Simulation summary

Task: estimate the revTPSS result for CoRbF3 in P4/mmm, No. 123.
Answer: total magnetic moment per atom 0.0 μB per atom

Q: What does MACE-MPA-0 (machine-learned potential) give for Ru3CoMn2Ca3As6 in F222, No. 22?
A: The ΔHf is -0.6 eV atom⁻¹.

Task: estimate the r²SCAN+rVV10 result for CdMg2GeS4 in Cm, No. 8 (biaxial ε∥ = +1%, (001) plane).
Answer: mean atomic volume 19 Å³/atom

Q: What does DFT (r2SCAN) give for TiPt2Al in Fm-3m?
A: The mean atomic volume is 15 Å³/atom.

Q: What does PBEsol+DMFT give for Cu4NbMg in F-43m, No. 216 (same cell size and shape as MgHfCu4)?
A: The computed Eg is 0.0 eV.

Q: What does DFT-PBEsol give for WFe2Ni in P4/mmm?
A: The total magnetic moment per atom is 0.4 μB per atom.

Task: estimate the HSE06+D3 result for Zr2HfSe6 in P-31m, No. 162 (P-31m-ordered, unlike-pair fraction 67%).
Answer: mean atomic volume 26 Å³/atom

Q: What does PET-MAD-S 1.6 (machine-learned potential) give for Pb3GeS4 in Pmn21, No. 31?
A: The ΔHf is -0.6 eV atom⁻¹.

Q: What does LAK give for Mg2Zn3SSe4 in R3m?
A: The computed smallest valence-to-conduction band gap at the same k-point is 2.583 eV.

Q: What does hybrid DFT (HSE06) give for Sn2Cu3Ni3 in Pmmm, No. 47?
A: The ΔHf is -0.1 eV atom⁻¹.

Task: estimate the hybrid DFT (HSE06) result for AlAsO4 in P21, No. 4.
Answer: energy per atom referenced to the C2221 atomic arrangement 201.9 meV/atom

Task: estimate the DFT (r2SCAN) result for GaRb6BAs4 in C2, No. 5.
Answer: average electron effective mass 0.36 m_0